Crystal, Symmetry, Functional, Result
Fr₄NaHg₃F₁₂, Im3̄m, DFT (r2SCAN), highest NQR line (Hg) 52.0 MHz
ScHfZn₂, P4/mmm, DFT (r2SCAN), highest NQR line (Hf) 94.3 MHz; field gradient Vzz (Zn) 0.28 ×10²¹ V/m²; field gradient's asymmetry (Zn) 0.78; highest NQR line (Zn) 0.225 MHz
La₄Ni, I4/m, DFT (r2SCAN), highest NQR line (Ni) 2.29 MHz
NiPdPtAl, I4̄m2, DFT (r2SCAN), highest NQR line (Pd) 10.9 MHz; field gradient Vzz (Pt) -5.50 ×10²¹ V/m²; field gradient's asymmetry (Pt) 0.07; field gradient Vzz (Al) -0.11 ×10²¹ V/m²; field gradient's asymmetry (Al) 0.07
Pt3AgB, R-3m, DFT (r2SCAN), highest NQR line (B) 0.185 MHz